Within r²SCAN, Nb₂Cd₃SbP₃ [R3m] is found to have a formation energy of 0.0 eV per atom.
Within SCAN, Ti2N2S [Cmc21] (remark: doubtful: it includes the strain energy of another functional's geometry) is found to have a formation energy of -1.5 eV per atom.
Within SevenNet-l3i5+D3(BJ) (machine-learned potential), WMo3SeS5Te2 [Pm] is found to have a formation energy of -0.7 eV per atom.
SnCSi₄ [Cm] was studied in r²SCAN, where its formation energy equals 0.5 eV per atom.
romarchite (tin monoxide) was studied in LDA, where its formation energy equals -1.5 eV per atom. In experiments on SnO (P4/nmm), the formation enthalpy is -280.7 kJ/mol (298 K).
ordered AgBr₀.₂₅Cl₀.₇₅ [Pm3̄m] was studied in PET-OMAD-S+D3(BJ) (machine-learned potential), where its formation energy equals -0.4 eV per atom.
Within PBEsol, Y₄In₃Cu [Im3̄m] is found to have a formation energy of -0.4 eV per atom.
YO [Fm-3m] was studied in SevenNet-0 (machine-learned potential), where its formation energy equals -2.8 eV per atom.
Within PBEsol+D3(BJ), Mg₃Cd₃SeTe₅ [Cm] (remark: doubtful: it includes the strain energy of another functional's geometry) is found to have a formation energy of -0.5 eV per atom.
Within PBE, GeSc₂Se₂Te₂ [Pmm2] is found to have a formation energy of -1.0 eV per atom.
Within PET-MAD-S 1.6+D3(BJ) (machine-learned potential), ZrTe₅ (zirconium pentatelluride) [Cmcm] is found to have a formation energy of -0.6 eV per atom.
PtNi₂ [I4/mmm] was studied in PET-OMat-S (machine-learned potential), where its formation energy equals 0.0 eV per atom.
Within PBE, CdMnS2 [Pmn21] is found to have a formation energy of -0.6 eV per atom.
A free-standing 2D crystal of MgPbO₂ [P4mm] (1 layer) was studied in LDA (remark: doubtful: it includes the strain energy of another functional's geometry), where its formation energy equals -1.9 eV per atom.
Within rev-vdW-DF2, SiCO4 [Cc] (remark: doubtful: it includes the strain energy of another functional's geometry) is found to have a formation energy of -1.9 eV per atom.
Within optB86b-vdW, Hg5S4Te [I-4m2] (remark: doubtful: it includes the strain energy of another functional's geometry) is found to have a formation energy of -0.1 eV per atom.
Within PBE, ScCuP₂ [P4/nmm] is found to have a formation energy of -0.8 eV per atom.
Within revPBE, CoPtGeSi [P2₁] (remark: doubtful: it includes the strain energy of another functional's geometry) is found to have a formation energy of -0.3 eV per atom.
Al2In4N3P3 [Cm] was studied in PET-OMat-S (machine-learned potential), where its formation energy equals -0.2 eV per atom.
Within PBEsol, HfMn₃Fe₃Ge₆ [P2] is found to have a formation energy of -0.3 eV per atom.
Within PBE, LuTe (lutetium monotelluride) [P6₃/mmc] is found to have a formation energy of -1.1 eV per atom.
GeBiSbSe4 [R3m] was studied in optB88-vdW (remark: doubtful: it includes the strain energy of another functional's geometry), where its formation energy equals -0.3 eV per atom.
In3NPAs [P3m1] was studied in r²SCAN, where its formation energy equals -0.1 eV per atom.
Within PET-OMat-S (machine-learned potential), BeZnSTe [Cm] is found to have a formation energy of -0.6 eV per atom.